With ωB97M-V/SMD//B3LYP-D4, we obtain for the aqueous cleavage of the Sb-O bond of Sb(OH)2-OSb(OH)2 (a cluster model of the native oxide of a III-V compound of Sb) by F⁻ (3 further explicit waters, etchant at 1 mol/L, associative path) (remark: this method missed its lab check; no saddle was found, so a constrained structure stands in for it) a relative electronic energy of TS4 (Sb–O bond breaking, separated reactants set to zero) of -9.7 kJ mol⁻¹.
With r2SCAN+rVV10, we obtain for a polar o-phase (Pca21) ZrO₂ (001) film with 12 layers of metal ions and vacuum on both sides (polar along c, both faces bare and identified by their as-cleaved polarity) (remark: not checked against measurements; the film left that phase as it relaxed, and what it became depends on the search) an effective CN in cation plane 1, counted from the surface toward which the polarization points of 5.3, an effective CN in cation plane 2, counted from the surface toward which the polarization points of 6.7, an effective CN in cation plane 3, counted from the surface toward which the polarization points of 6.8, an effective CN in cation plane 4, counted from the surface toward which the polarization points of 6.8, an effective CN in cation plane 5, counted from the surface toward which the polarization points of 6.7 and an effective CN in cation plane 6, counted from the surface toward which the polarization points of 6.7.
Calculations on V_S near the a-Al₂O₃/1L-MoS₂ interface (1.5 Å deep in single-layer MoS₂ (interface 2), Mo-coordinated site, CN = 3) with HSE06+D3(BJ) (remark: one site in one model) yield a total spin magnetisation in charge state +1 of 1 μ_B, a nearest Mo–Mo spacing across the vacancy for q = +1 of 3.19 angstrom and a maximum Hirshfeld spin moment on a single atom (Mo), charge state +1 of 0.24 μ_B.
With r2SCAN on r2SCAN+rVV10 geometries, we obtain for a C atom (in C5H6F3O2; bonded to 3 H and C) of reacted trifluoroacetylacetone (enol) (turned into C5H6F3O2 (with H from the slab, on Si)) on 2×1-reconstructed Si(100) slab with both atoms of every dimer singly H-terminated (adsorbate coverage of 0.85 per nm²) (remark: other products may be lower) a ground-state partial charge on C from Bader analysis of 0.02 e, a Bader charge of C with the core hole (hole charge included) of -1.12 e and a number of electrons gained by the adsorbate on core-hole formation from Bader analysis, which overestimates the charge transfer of 0.08.
Calculations on an O atom (bonded to 3 In and 1 Ga; to 3 In without the defect; 3.32 Å from the defect) at an O vacancy (charge +2; the missing O was bonded to 2 In, 1 Ga and 1 Zn; nearest metals Zn at 1.8 Å, Ga at 2.5 Å, In at 2.6 Å, In at 2.7 Å and Zn at 3.5 Å) in amorphous oxide with a metal composition of In:Ga:Zn = 4:2:3 with LAK on r2SCAN geometries (remark: such values missed their lab check; a learned potential made the glass; the structure isn't a minimum in HSE06) yield a ¹⁷O quadrupole coupling constant (C_Q) of 1.10 MHz.
With r²SCAN, we obtain for the Al vacancy on Al/Cu-terminated D513 Cu2Al3(10-10) (unreconstructed surface, lowest-energy termination) (remark: not checked against measurements; its lowest form is Cu vacancy plus Cu on Al's site; a lower form of the defect may exist; this ideal face wouldn't be stable in equilibrium) a 300 °C effective formation energy referred to the bulk crystal at stoichiometry of 0.43 eV.
Calculations on gaseous GeBrI⁺ (doublet, cation of: bromoiodogermylene) with ωB97X-D3(BJ) yield a Ge–Br separation of 2.216 angstrom, a Ge–I separation of 2.417 angstrom and a θ(Br–Ge–I) of 121 deg.
With optB88-vdW//rev-vdW-DF2, we obtain for the reaction CH3CH2CH2CH3* → CH3CH2CH2CH2* + H* on N/Ti-terminated TiN(100) (remark: not checked against measurements) an energy of reaction with all species adsorbed separately of 0.98 eV.